an O vacancy with added NH near the interface of amorphous SiO2 on amorphous InGaZnO4 (model 2), 2.3 Å into the amorphous InGaZnO4 from interface 1; HISS (remark: one site in one model; the defect moves or rebonds away from this site; an unsure charge correction; a lower structure may be missing; the passivant doesn't stay bonded at the defect; includes a wider rearrangement of the stack; not checked against measurements); binding energy with respect to a gas-phase NH radical, positive when bound, with charge q = +2 before and after: 1.41 eV; energy cost of removing the bound NH as a free radical when ε_F lies at the valence band maximum (VBM) of amorphous InGaZnO₄: 4.85 eV; binding energy relative to an isolated NH radical (positive if bound) with the Fermi level at midgap of amorphous InGaZnO₄: 1.76 eV
vacant O site with NH introduced, near the interface of amorphous HfO₂ on amorphous InGa₃Zn₂O₈, within non-crystalline InGa₃Zn₂O₈, 0.7 Å from interface no. 1; r2SCAN (remark: one site in one model; a nearby site is lower; a lower state of another sort isn't counted; a lower structure may be missing; the passivant doesn't stay bonded at the defect; includes a wider rearrangement of the stack; not checked against measurements); energy cost of removing the bound NH as a free radical when ε_F lies at the valence band maximum (VBM) of amorphous InGa₃Zn₂O₈: 4.96 eV; binding energy relative to an isolated NH radical (positive if bound) with the Fermi level at midgap of amorphous InGa₃Zn₂O₈: 3.25 eV
vacant O site with NH introduced, near the interface of amorphous Al₂O₃ on amorphous InGaZn₄O₇, within non-crystalline Al₂O₃, 0.1 Å from interface no. 1; HSE06 (remark: one site in one model; the passivant doesn't stay bonded at the defect; not checked against measurements); binding energy with respect to a gas-phase NH radical, positive when bound, with charge q = +1 before and after: 4.02 eV; binding energy with respect to a gas-phase NH radical, positive when bound, with charge q = 0 before and after: 5.30 eV
regular Si-Si bond with added NH near the interface of Si4O5N2 on Si(001), distance from interface 1 into the Si: 1.0 Å; r2SCAN (remark: one site in one model; a lower structure may be missing; not checked against measurements); binding energy with respect to a gas-phase NH radical, positive when bound, with charge q = 0 before and after: 5.38 eV; binding energy (positive if bound) relative to a free NH radical (Fermi level at the VBM of Si): 5.38 eV; binding energy (positive if bound) relative to a free NH radical (Fermi level at mid-gap of Si): 5.38 eV; binding energy (positive if bound) relative to a free NH radical (Fermi level at the CBM of Si): 5.38 eV
an O vacancy with added NH near the interface of amorphous HfO2 on amorphous In2O3, 0.6 Å into the amorphous In2O3 from interface 1; r2SCAN (remark: one site in one model; a lower structure may be missing; includes a wider rearrangement of the stack; not checked against measurements); binding energy with respect to a gas-phase NH radical, positive when bound, with charge q = +2 before and after: 2.65 eV
an O vacancy with added NH near the interface of amorphous HfO2 on amorphous InGaZn4O7, 0.6 Å into the amorphous InGaZn4O7 from interface 1; r2SCAN (remark: one site in one model; a nearby site is lower; a lower state of another sort isn't counted; includes a wider rearrangement of the stack; a lower structure may be missing; not checked against measurements); binding energy relative to an isolated NH radical (positive if bound) with the Fermi level at midgap of amorphous InGaZn₄O₇: 2.92 eV; binding energy relative to an isolated NH radical (positive if bound) with the Fermi level at the conduction band minimum of amorphous InGaZn₄O₇: 4.24 eV
vacant O site with NH introduced, near the interface of amorphous Al₂O₃ on amorphous InGa₃Zn₂O₈, within non-crystalline InGa₃Zn₂O₈, 0.3 Å from interface no. 1; r2SCAN (remark: one site in one model; not checked against measurements); binding energy with respect to a gas-phase NH radical, positive when bound, with charge q = 0 before and after: 4.51 eV
an O vacancy with added NH near the interface of amorphous HfO2 on amorphous In3GaZn2O8, 0.5 Å into the amorphous In3GaZn2O8 from interface 1; r2SCAN (remark: one site in one model; the passivant doesn't stay bonded at the defect; not checked against measurements); binding energy with respect to a gas-phase NH radical, positive when bound, with charge q = +1 before and after: 3.87 eV